Computed values

Formula & Symmetry & System & Functional & Workfunction [eV] \\
\hline
Ni2GeSi (110) surface & Pmm2 & 4.5 Å slab & PBE & 4.58 \\